Calculated properties

GaAlAs$_{2}$ (R$\bar{3}$m); PBE; near-Fermi-level density of states (DOS, window half-width ≈ 0.2 eV): 0.500 states/eV per atom; Fermi velocity averaged over the Fermi surface: 7.395 10⁵ m/s
HfPdSi (F$\bar{4}$3m); PBEsol (remark: without LO-TO splitting); highest-frequency Γ mode without LO–TO splitting: 272 cm^-1
MoIr3 (P-6m2); PBEsol; near-Fermi-level density of states (DOS, window half-width ≈ 0.2 eV): 0.843 states/eV per atom; Fermi velocity averaged over the Fermi surface: 4.734 10⁵ m/s; ħω_p (directional average): 6.679 eV; basal-plane Drude plasma energy ħω_p: 7.369 eV; Drude plasma energy ħω_p along the c axis: 5.021 eV; orientationally averaged ρλ figure of merit: 6.682 10⁻¹⁶ Ω m²
fcc Cu, (001) biaxial strain, ε$_{∥}$ = +2.25%, ε$_{⊥}$ = 0; PBEsol; near-Fermi-level density of states (DOS, window half-width ≈ 0.2 eV): 0.306 states/eV per atom; Fermi velocity averaged over the Fermi surface: 10.74 10⁵ m/s; ħω_p (directional average): 8.905 eV; basal-plane Drude plasma energy ħω_p: 8.914 eV; Drude plasma energy ħω_p along the c axis: 8.885 eV; orientationally averaged ρλ figure of merit: 6.721 10⁻¹⁶ Ω m²; vs measured: unstrained Cu (Fm-3m): plasma energy 8.4 eV (300 K, infrared Drude fit), plasma energy 9.3 eV (bulk)